Calculated properties

crystal  symmetry  case  method  remark  result
Tl2Ba2CuO6  I4/mmm  +3% biaxial strain in the (100) plane, other dimensions held  DFT (LDA)  doubtful  average DOS within approximately ±0.4 eV of the Fermi level 0.150 states/eV per atom
MgCdS2  P3m1, trigonal  -  DFT (LDA)  -  softest optical mode frequency at q = 0 (negative if unstable) 54.88 cm-1
Cd2SSe  P3m1, trigonal  -  r²SCAN+D4  -  V/N 26.8 Å3/atom
CdSeMoO6  -  sheet, biaxially strained in plane by +1.5%  DFT-PBEsol  -  ionisation energy 8.45 eV
GaVCGe  P3m1, trigonal  -  PET-OMat-S (machine-learned potential)  -  elastic constant C44 26.98 GPa; ν_H 0.385; longitudinal sound speed in the polycrystalline material 4.896 km s⁻¹; isotropic aggregate V_S 2.116 km s⁻¹; Debye temperature from elastic wave velocities 284.5 K
rhombohedral perovskite BiAlO3  -  R3c before relaxation  WC  doubtful: it includes the strain energy of another functional's geometry  relative total energy (Pm-3m phase taken as zero) -44.68 meV/atom
cubic perovskite YRh3B  -  -  DFT-PBEsol  -  ν_H 0.294; longitudinal sound speed in the polycrystalline material 5.916 km s⁻¹; isotropic aggregate V_S 3.197 km s⁻¹; Debye temperature from elastic wave velocities 437.8 K
AlPS4  P222  -  PBE+D3(BJ)  without LO-TO splitting  ω_max(Γ) 586 cm-1
HfSnO4  Cmmm  +0.8% biaxial strain in the (100) plane  PBE0@PBE  -  calculated electronic band gap 4.56 eV
PtPdSi2  P21/m, monoclinic  -2% (001) biaxial strain  DFT-PBEsol  -  V/N 14.4 Å3/atom
Tl2MoO6  P-31m  -  PET-OMat-S (machine-learned potential)  -  polycrystalline shear modulus in the Voigt-Reuss-Hill approximation 54.37 GPa; isotropic Young's modulus in the Voigt–Reuss–Hill (VRH) scheme 145.0 GPa; elastic constant C11 236.1 GPa; elastic constant C12 119.9 GPa; elastic constant C13 101.9 GPa; elastic constant C33 196.0 GPa
AgInPCl  P3m1  -  revPBE  -  m_e* 0.11 m_e